{"compound": "Tl3TaS4", "space_group": "I-43m", "method": "r²SCAN", "magnetic moment [μ_B/atom]": 0.00}
{"compound": "MgNiO2", "space_group": "R-3m", "method": "r²SCAN+U", "maximum on-site magnetic moment [Bohr magnetons]": 1.69, "magnetisation μ0M [T]": 0.00, "magnetic energy difference ΔE = E_other − EFM (lowest-energy other order) [meV per magnetic atom]": -3}
{"compound": "OsGa3", "space_group": "P42/mnm", "system": "no spin", "method": "r²SCAN", "mean atomic volume [Å³ per atom]": 17.8}
{"compound": "HoH2I", "space_group": "R-3m", "system": "(0001) face", "method": "r²SCAN+rVV10", "surface energy per unit area [J m⁻²]": 0.13}
{"compound": "Ca3Cu2Al7", "space_group": "R-3m", "method": "r²SCAN", "elastic shear modulus [GPa]": 53, "elastic modulus (E) [GPa]": 128}
{"compound": "Mg3MoN4", "space_group": "Pmn21", "system": "(230) face", "method": "r²SCAN+rVV10", "surface energy per unit area [J m⁻²]": 1.49}
{"compound": "Ga4GeSb2Te", "space_group": "I-42m", "method": "QSGW with the vertex", "quasiparticle band gap from QSGW including vertex corrections [eV]": 1.01, "Eg^dir (QSGW + vertex) [eV]": 1.01}
{"compound": "MgIn2Te4", "space_group": "I-4", "method": "HSE", "calculated smallest direct gap [eV]": 2.03}